{"compound": "SiF2N(CH3)2(ads) → SiFN(CH3)2(ads) + F(ads) on Si-terminated IrSi(011) (axes b < a < c)", "method": "r²SCAN+rVV10//rev-vdW-DF2", "remark": "not checked against measurements", "Δ_rE for separately adsorbed species [eV]": -0.21}